Calculated properties

crystal  case  theory  remark  lower limit of log_10[R_uptake(Ru(0001))/R_uptake(SiO2)] at 150 °C  lower limit of log_10[R_uptake(Ru(0001))/R_uptake(SiO2)] at 250 °C  lower limit of log_10[R_uptake(Ru(0001))/R_uptake(SiO2)] at 350 °C  upper limit of log10 of the uptake rate on Ru(0001) over that on SiO2 at 150 °C  upper limit of log10 of the uptake rate on Ru(0001) over that on SiO2 at 250 °C  upper limit of log10 of the uptake rate on Ru(0001) over that on SiO2 at 350 °C
bare Ru(0001) versus amorphous SiO2 with 4.1 OH per nm²  initial uptake of RuO4 after the inhibitor 2,2,6,6-tetramethyl-3,5-heptanedione (enol) (100 Pa; a full layer wherever it stays), precursor at 10 Pa  transition-state theory on rev-vdW-DF2//r2SCAN+rVV10 (no better than guessing on published processes)  this method missed its lab check on sticking probabilities; first steps on ideal surfaces, not a film's selectivity; one patch of a glass that a learned potential made; the limits are for a further step that takes 1 s or no time; the slab has a lower form; this approach missed its lab check on selectivity; uptake on Ru(0001) is rough; uptake on SiO2 may be too low  12.2  10.6  9.4  24.7  23.0  21.7